Computed values

amorphous InGaZnO4 of low density (5.24 g/cm³), Zn atom (bonded to 4 O; to 5 O without the defect; 2.60 Å from the defect) at interstitial H (charge -1; as a hydroxyl; nearest metals In at 2.6 Å, Zn at 2.6 Å, Ga at 3.0 Å, Ga at 3.0 Å and Ga at 3.1 Å) / r²SCAN (remark: such values missed their lab check; a learned potential made the glass; metals trap two of the electrons, and in HSE06 such forms are almost never as stable as charge +1) / electric quadrupole interaction constant C_Q(⁶⁷Zn) 11.0 MHz / asymmetry parameter of the nuclear quadrupole interaction 0.57